Calculated properties

We ran r2SCAN meta-GGA on Bi_Pt in L12 CoPt3 (1 in every 24 substituted) (remark: doubtful: it includes the strain energy of another functional's geometry) and found that its substitution energy is 1.25 eV.

We ran OFR2 on Ti_Cr in MoSi2-type Cr2Al (1 in every 18 substituted) (remark: doubtful: it includes the strain energy of another functional's geometry) and found that its substitution energy is 0.17 eV.